First-principles data

When CaLaAlO$_4$ in I4mm is calculated with the study of doping limits (r2SCAN, against HSE06's band edges), the p-type pinning energy relative to the VBM is 1.25 eV and the CBM energy minus n-type Fermi-level pinning energy is 0.05 eV.
When Rb$_2$Zn$_5$As$_4$ in Cmcm is calculated with DFT (r2SCAN), the ρ$_{calc}$ is 5.45 g cm⁻³, the formation energy ΔE$_{cp}$ relative to the most competing phases is 4 meV/atom and the E$_{coh}$ per atom is 2.29 eV/atom.
When the (110) surface of wurtzite-stannite Cu2HgGeS4 in Pmn21 is calculated with DFT (r2SCAN), the specific surface energy is 0.26 J m⁻².
When Mg$_3$ZnTe$_4$ in P$\bar{4}$3m is calculated with r2SCAN+rVV10, the ρ$_{calc}$ is 4.20 g cm⁻³, the formation energy ΔE$_{cp}$ relative to the most competing phases is 15 meV/atom and the E$_{coh}$ per atom is 3.02 eV/atom.
When In3AlP4 in P-43m is calculated with r2SCANh, the net spin moment is 0.00 μB per atom.
When Heusler Pd$_2$ZrIn is calculated with DFT (r2SCAN), the formation energy ΔE$_{cp}$ relative to the most competing phases is -28 meV/atom and the DOS at the Fermi level is 0.65 per eV per atom.
We ran r2SCAN+rVV10 on the (100) surface of Zr$_6$Pd$_7$Al$_{16}$ in Fm$\bar{3}$m and found that its specific surface energy is 2.13 J m⁻².
We ran DFT (r2SCAN) on the (10$\bar{1}$0) surface of Cu$_2$InGaO$_4$ in P$\bar{3}$m1 (remark: on (10−10), N next to Ga, H to O) and found that its energy barrier for NH$_3$ dissociation from the molecularly adsorbed state (r²SCAN) is 0.67 eV, its r2SCAN dissociative adsorption energy of NH$_3$ (adjacent fragments) is -0.42 eV and its E$_{TS}$ for NH$_3$ dissociation in r2SCAN is -0.365 eV.
We ran DFT (r2SCAN) on a neutral O vacancy in Zn2Co3O8 in P63mc (O-rich) and found that its ΔE$_f$ is 2.33 eV.
We ran G₀W₀@r2SCAN (with r2SCAN's spin-orbit coupling added) on 1T-platinum disulphide and found that its calculated G0W0+SOC direct band gap is 1.97 eV and its smallest vertical gap minus band gap by single-shot GW including spin-orbit effects is 0.16 eV.
When the (110) surface of Nb3MoO8 in Cm is calculated with r2SCAN+U+rVV10, the specific surface energy is 0.91 J m⁻².
We ran r2SCAN+rVV10 on the (114) surface of Sc$_5$Ga$_3$ in I4/mcm and found that its specific surface energy is 1.57 J m⁻².
When Ti$_{13}$Co$_8$Al$_9$ in R3m is calculated with DFT (r2SCAN) (remark: the magnetic order is undecided), the largest site-resolved magnetic moment is 0.61 Bohr magnetons, the saturation magnetic polarisation J$_s$ is 0.05 T and the absolute spin polarisation at the Fermi level is 2 %.
We ran the study of adsorption in HSE06 (starting from r2SCAN's structures) on the (112) surface of In$_2$AsP in P$\bar{4}$m2 and found that its ΔE_H* (HSE06) is 0.27 eV.
We ran DFT (r2SCAN) on MnGaSi in P4/nmm and found that its largest site-resolved magnetic moment is 2.39 Bohr magnetons, its saturation magnetic polarisation J$_s$ is 0.62 T, its absolute spin polarisation at the Fermi level is 35 % and its energy by which FM order is favored over the best competing order is 35 meV per magnetic atom.
We ran DFT (r2SCAN) on ScMn$_2$ in Cmcm and found that its net spin moment is 0.02 μB per atom.
When r-BS in R-3m is calculated with the study of doping limits (r2SCAN+rVV10, against HSE06's band edges), the CBM energy minus n-type Fermi-level pinning energy is 0.23 eV and the p-type pinning energy relative to the VBM is -1.99 eV.
We ran DFT (r2SCAN) on Pr$_2$Rh$_5$Sn$_4$ in Fmmm (remark: 4f moments left out) and found that its net spin moment is 0.00 μB per atom.
When Rb2AgNbTe4 in Fddd is calculated with r2SCAN+rVV10, the calculated E$_{gap}$ is 1.38 eV.
We ran DFT (r2SCAN) on CsPt in P6$_3$/mmc and found that its atomic volume is 36.8 Å3/atom.
When the (31$\bar{1}$) surface of Sc$_3$S$_4$ in C2/m is calculated with DFT (r2SCAN), the specific surface energy is 0.56 J m⁻².
We ran the study of a defect (r2SCAN, against HSE06's band edges) on a Mg interstitial defect in Ag$_3$Cu$_3$P$_2$S$_8$ in P1 and found that its defect formation energy at mid-gap under the most favorable growth conditions is 3.21 eV and its formation energy of the interstitial with the Fermi level at midgap, referenced to the pure element is 0.28 eV.
When barium hypomanganate in R$\bar{3}$m (start: r²SCAN) is calculated with spin-polarised G₀W₀@r2SCAN (with PBEsol+U's spin-orbit coupling added), the spin–orbit-corrected G₀W₀(r²SCAN) bandgap is 3.52 eV, the CBM exchange splitting Δ$_{ex}$ (G₀W₀/r²SCAN + SOC) is 0.00 eV and the r2SCAN+G0W0+SOC separation between the conduction band edge and the lowest unoccupied d state is 0.00 eV.
In experiments on LiLuF4 (I41/a), the band gap is 10.4 eV (scheelite, single crystal), the band gap is 11.0 eV (scheelite) and the density is 6.19 g/cm³ (scheelite, single crystal). When scheelite lutetium lithium fluoride is calculated with hybrid DFT (HSE06), the calculated smallest direct band-gap energy E$_g$,dir is 10.02 eV, the calculated band gap with SOC is 9.92 eV, the ρ$_{calc}$ is 6.13 g cm⁻³ and the formation energy ΔE$_{cp}$ relative to the most competing phases is -36 meV/atom.
When B2 FeCo in Pm$\bar{3}$m is calculated with RPBE (remark: on (110)), the electrochemical double layer capacitance per unit area at the RPBE level is 20.7 μF/cm² and the RPBE potential of zero charge U$_{PZC}$ is -0.15 V.
When the (100) surface of TiSn$_2$O$_4$ in P4$_2$/mbc is calculated with DFT (r2SCAN), the specific surface energy is 0.29 J m⁻².
We ran r2SCAN+rVV10 on the (010) surface of Sc$_3$SbS in C2/c and found that its vacuum work function is 3.85 eV.
When palladium diantimonide in Pa$\bar{3}$ is calculated with r2SCAN+rVV10, the E$_f$ is -0.35 eV/atom.
When the (101) surface of CaCo$_2$Si$_3$ in I4/mmm (spin-unpolarized) is calculated with DFT (r2SCAN), the specific surface energy is 1.60 J m⁻².
We ran DFT (r2SCAN) on La$_2$Sc$_2$O$_5$ in Imma and found that its atomic volume is 14.6 Å3/atom.
When ScRhSb in F$\bar{4}$3m is calculated with DFT (r2SCAN), the atomic volume is 20.7 Å3/atom.
When AgCuCdSiSe$_4$ in I$\bar{4}$ is calculated with hybrid DFT (HSE06), the calculated smallest direct band-gap energy E$_g$,dir is 1.72 eV.